DFT results

According to r²SCAN ΔSCF, La at the Hf position adjacent to W at the Hf position in monoclinic HfO2 (space group P21/c, No. 14) (charge +1, atom: W with 7 O at 1.86 to 2.24 Å, part of the defect) (remark: such values missed their lab check, which had only other elements) has a core-level W 4f binding-energy shift (relative to W on Hf's site at charge +2) of -0.34 eV, an initial-state part of the W 4f shift (relative to W on Hf's site at charge +2) of -0.38 eV and a final-state (screening) part of the W 4f shift (relative to W on Hf's site at charge +2) of 0.04 eV.
At the HSE06 ΔSCF on r²SCAN geometries level, Ta at the W position adjacent to a vacant Se site in 2H-WSe2 (2H polytype, at the measured lattice, charge -1, atom: W with 5 Se at 2.50 to 2.54 Å and 1 Ta at 3.09 Å, 2.5 Å from the defect) (remark: such values missed their lab check, which had only other elements) shows a core-level W 4f binding-energy shift (relative to the perfect crystal) of -0.53 eV.
At the r²SCAN ΔSCF level, a W atom (bonded to 2 O at 2.20 to 2.35 Å, 9 W at 2.66 to 3.27 Å and 1 Al at 2.70 Å; bonded to the added Al; in the electrode's outer plane) at Al on W's site (in the electrode's outer plane) in a stack of amorphous HfO2 capacitor with W(110) electrodes and 6.2 excess O atoms per nm² (remark: atoms' shifts narrowly missed their lab check; one small model of the interface; the stack has a lower, rebuilt form) shows a core-level W 4f binding-energy shift (relative to the same atom without the defect) of -0.25 eV.
At the PBEsol ΔSCF on HSE06+D3(BJ) geometries level, a W atom (bonded to 1 H at 2.03 Å and 5 Se at 2.49 to 2.53 Å; bonded to the added H; 3.1 Å into the monolayer WSe2 from the other interface) at a Se vacancy with added 2 H (charge +2; 1.3 Å into the monolayer WSe2 from the interface) in a stack of non-crystalline HfO2 on top of a single WSe2 monolayer (remark: atoms' shifts narrowly missed their lab check; one small model of the interface) shows a core-level W 4f binding-energy shift (relative to the same atom without the defect) of 0.56 eV, an initial-state part of the W 4f shift (relative to the same atom without the defect) of 0.63 eV and a final-state (screening) part of the W 4f shift (relative to the same atom without the defect) of -0.07 eV.